formula; symmetry; case; theory; result; observed
V4Co4N; Imm2; -1% uniaxial strain along [010]; PET-OMat-S (machine-learned potential); volume 11.1 Å³/atom; -
indium vanadate; I41/a, #88; -; PBEsol; "density 5.822 g/cm³; mean distance to the nearest neighbour 1.816 Å; lattice constant a 4.905 Å; lattice constant c 10.90 Å; mean distance from the In site to its 8 nearest neighbours 2.278 Å"; InVO4 (phase not stated): density 4.61 g/cm³ (crystalline phase)
Zr3Si3N8; R3; -; PBE; "density 4.634 g/cm³; mean distance to the nearest neighbour 1.814 Å; lattice constant a 9.299 Å; lattice constant c 6.746 Å; mean distance from the Si site to its 4 nearest neighbours 1.785 Å"; -
ZrPbY2O6; R32, #155; -; PBEsol; volume 14.6 Å³/atom; -